Simulation summary

With DFT (PBEsol), we obtain for titanium at the [11̄0] tilt Σ3 (111) symmetric coincidence-site-lattice grain boundary in BCC Mo (0.69 nm² per solute atom) (remark: the same calculation in r2SCAN missed its lab check) a segregation energy from a substitutional site in bulk Mo (negative if bound) (most stable site) of 0.18 eV.